amorphous SiO2 slab bearing 4.1 OH per square nanometer of surface, band of the antisymmetric C-H stretch of CH3 bonded to C (2 modes per cell) at the reacting site before the step O-H* + O-Si(nPr)Cl2* → (O)2Si(nPr)Cl* + HCl (earlier: Si(nPr)Cl3 binds at O-H and loses Cl as HCl), 1.5 nm² cell by DFT (PBEsol) (remark: one small patch, and a learned potential made the glass) → average length of the stretching bonds 1.103 angstrom
H-terminated Si(100)-(2×1) (one H per dimer atom), band of the symmetric B-Cl stretch of Cl bonded to B (mixed with the Si-B stretch of B bonded to two Cl and Si; the higher in wavenumber of 2 such; one mode per cell) at the reacting site after the step Si-H* + BCl3 → Si-BCl2* + HCl, 1.2 nm² cell by rev-vdW-DF2 (remark: the product may have lower forms) → average length of the stretching bonds 1.758 angstrom
(0001) face of beta-Si3N4 carrying 6.0 NH2 sites and 6.0 NH sites per nm², band of the antisymmetric N-H stretch of hydrogen-bonded NH2 bonded to Hf and Si (mixed with the N-H stretch of weakly hydrogen-bonded NH2 bonded to Hf and Si; one mode per cell) at the reacting site after the step N-H* + HfI4 → N-HfI3* + HI, 1.5 nm² cell by DFT (PBEsol) (remark: the product may have lower forms) → average length of the stretching bonds 1.030 angstrom